Calculated properties

Calculations on rhombohedral Pt2CuSi4 in R-3m with r2SCAN meta-GGA yield a width of the hyperbolic frequency range of 0.00 eV and a mean imaginary part of the interband dielectric function from 800 to 2500 nm of 26.
With r2SCAN meta-GGA, we obtain for Sc2Ag in Cmcm a width of the hyperbolic frequency range of 0.00 eV and a mean imaginary part of the interband dielectric function from 800 to 2500 nm of 29.
Calculations on tetragonal Ba2Sr2Au in P4/mmm with r2SCAN meta-GGA yield a width of the hyperbolic frequency range of 0.00 eV and a mean imaginary part of the interband dielectric function from 800 to 2500 nm of 26.
With r2SCAN meta-GGA, we obtain for orthorhombic RhIn5 in Pmma a width of the hyperbolic frequency range of 0.00 eV and a mean imaginary part of the interband dielectric function from 800 to 2500 nm of 52.
Calculations on tetragonal Ca2Pd4Ga3Ge in P-4m2 with r2SCAN meta-GGA yield a width of the hyperbolic frequency range of 0.00 eV and a mean imaginary part of the interband dielectric function from 800 to 2500 nm of 45.
With r2SCAN meta-GGA, we obtain for Ag2Au4Sn3 in C2/m a width of the hyperbolic frequency range of 0.00 eV and a mean imaginary part of the interband dielectric function from 800 to 2500 nm of 45.
With r2SCAN meta-GGA, we obtain for orthorhombic TbPdGa in Pnma a width of the hyperbolic frequency range of 0.00 eV and a mean imaginary part of the interband dielectric function from 800 to 2500 nm of 44.
With r2SCAN meta-GGA, we obtain for AuSn4 in I41/a a width of the hyperbolic frequency range of 0.00 eV and a mean imaginary part of the interband dielectric function from 800 to 2500 nm of 77.